Simulation summary

The (110) face of InNiBi in F-43m, cubic (11.2 Å thick film) was studied in hybrid DFT (HSE06), where its calculated band gap E_g equals 0.00 eV.
BiAlTe3 in P21/m was studied in hybrid DFT (HSE06), where its calculated minimum direct band gap equals 0.672 eV.
Within rVV10, ScSbSe2Te in Cm, monoclinic is found to have a hole effective mass (harmonic mean over directions) of 0.374 m0.
Sc3Rh2Cu in P2/m, monoclinic was studied in SOGGA, where its density of states N(E) averaged over approximately E_F ± 0.4 eV equals 0.606 states/eV per atom.
Within DFT-LDA, a neutral hydrogen interstitial defect in V5B2P in I4/mcm, tetragonal (cell size N_atoms = 32) is found to have a density of states N(E) averaged over approximately E_F ± 0.4 eV of 0.398 states/eV per atom.
The (0001) face of Ag8Cu in R-3, rhombohedral (13.8 Å thick film) was studied in DFT (r2SCAN), where its work function φ equals 4.36 eV.
Within hybrid DFT (HSE06), the (11-20) surface of Ca2Au2PSb in P3m1 (8.9 Å film) is found to have a calculated band gap E_g of 1.21 eV.
Within r2SCAN+D3(BJ), a germanium dopant on a carbon site in Y2CI2 in R-3m, rhombohedral (substituted fraction x = 1/7) is found to have a substitutional energy of -0.53 eV.
Ti4Rh4AsP3 in P-43m was studied in DFT (r2SCAN), where its hole effective mass (harmonic mean over directions) equals 0.557 m0, its Hill-averaged shear modulus G_H equals 64.58 GPa, its Young's modulus (Voigt–Reuss–Hill average) equals 173.2 GPa, its TiRhAs–TiRhP mixing energy (F-43m endmembers as reference) equals 3.843 meV/atom, its ν_VRH equals 0.341 and its isotropic aggregate V_P equals 6.318 km/s.
A lithium dopant on a zinc site in Rb2ZnGeSe4 in I-42m, tetragonal (substituted fraction x = 1/4) was studied in DFT (r2SCAN), where its substitutional energy equals 0.38 eV.
A neutral Mg-on-Ca antisite (site 1 of 2) in Ca3MgIn12 in P4/mmm (32-atom cell) was studied in optPBE-vdW, where its density of states N(E) averaged over approximately E_F ± 0.4 eV equals 0.492 states/eV per atom.
The (10-10) face of La2Fe3 in P-3m1, trigonal (3.5 Å thick film) was studied in MS-PBEl, where its density of states N(E) averaged over approximately E_F ± 0.2 eV equals 0.418 states/eV per atom, its degree of spin polarisation around E_F equals -10.53 % and its maximum local spin moment equals 2.315 μB.
The (10-11) face of Fe3Ge2 in R-3m, rhombohedral (16.7 Å thick film) was studied in vdW-DF-cx, where its density of states N(E) averaged over approximately E_F ± 0.2 eV equals 0.668 states/eV per atom, its degree of spin polarisation around E_F equals -26.73 % and its maximum local spin moment equals 2.236 μB.
Within vdW-DF3-opt2, a neutral Zn-on-Ge antisite in CaZnGe in P63/mmc (24-atom cell, from the pure elements) (remark: doubtful: it includes the strain energy of another functional's geometry) is found to have a defect formation enthalpy ΔH_f of 1.12 eV.
Within hybrid DFT (HSE06), a molybdenum dopant on a tantalum site in calcium pyrotantalate in C2/m, monoclinic (substituted fraction x = 1/6) is found to have a calculated maximum gap around the Fermi energy of 2.723 eV, a calculated occupied-unoccupied gap of 2.392 eV and a total spin magnetic moment of the cell of 1 μB.
A phosphorus dopant on an indium site in delafossite silver indium oxide in R-3m, rhombohedral (substituted fraction x = 1/7) was studied in DFT-LDA (remark: doubtful: it includes the strain energy of another functional's geometry), where its substitutional energy equals 0.78 eV.
Within DFT (PBEsol), BaCaZn2Ge2 in P-3m1, trigonal is found to have a density of states N(E) averaged over approximately E_F ± 0.4 eV of 0.271 states/eV per atom.
Within mBEEF, the neutral indium self-interstitial in In3AlPAs3 in Pm, monoclinic (32-atom cell, μ_i = μ_i(pure element)) (remark: doubtful: it includes the strain energy of another functional's geometry) is found to have a defect formation enthalpy ΔH_f of 3.58 eV.
VMoSi4 in Cmme, orthorhombic was studied in AM05, where its density of states N(E) averaged over approximately E_F ± 0.4 eV equals 0.315 states/eV per atom.
The (100) face of scandium orthotantalate in Pmn2_1, orthorhombic (7.8 Å thick film) was studied in sX-LDA (remark: doubtful: it includes the strain energy of another functional's geometry), where its E_surf equals 0.70 J/m².
Within DFT (PBEsol), Li3Hg2In3Se8 in P-4 is found to have a calculated band gap E_g of 0.90 eV.
RhPd8 in I4/mmm, tetragonal was studied in DFT (r2SCAN), where its mass per unit volume equals 11.91 g/cm^3, its average nearest-neighbor distance equals 2.738 Å, its a-axis lattice constant equals 8.265 Å, its lattice parameter c equals 3.895 Å and its mean bond length at the Pd site for 12-fold coordination equals 2.756 Å.
Within PBEsol+DMFT, Mn substituting for Ru in NaSr3RuO6 in R-3c (1 in 4) (remark: not the ground state) is found to have a maximum PM-phase persistent d-shell moment of 3.001 μB and a max. instantaneous d moment of 3.224 μB.
The (100) face of Sr2Pd2Ga in Fdd2, orthorhombic (5.1 Å thick film) was studied in DFT (PBEsol), where its density of states N(E) averaged over approximately E_F ± 0.2 eV equals 0.594 states/eV per atom.